With r²SCAN+U+rVV10, we obtain for MnGa2Br2Cl6 in C2/m a calculated band-gap energy of 3.92 eV. With hybrid DFT (HSE06), we obtain for monoclinic C4H9Br3FMnN in P21 a calculated band-gap energy of 5.05 eV. With hybrid DFT (HSE06), we obtain for tetragonal ScRhBi2 in P4/nmm a calculated band-gap energy of 0.00 eV. With hybrid DFT (HSE06), we obtain for iodargyrite (silver iodide) a calculated band-gap energy of 2.53 eV. In the lab, it shows a band gap of 2.8 eV (wurtzite, 300 K). With hybrid DFT (HSE06), we obtain for orthorhombic manganese selenite in Pnma a calculated band-gap energy of 4.71 eV. Calculations on monoclinic Ni3GeSe5 in P2/m with hybrid DFT (HSE06) yield a calculated band-gap energy of 0.13 eV. Calculations on CeBi2O4Te in P4/mmm with r²SCAN+U yield a calculated band-gap energy of 0.00 eV. Calculations on orthorhombic La2Pd4Zn5 in Fmmm with DFT (r2SCAN) yield a calculated band-gap energy of 0.00 eV.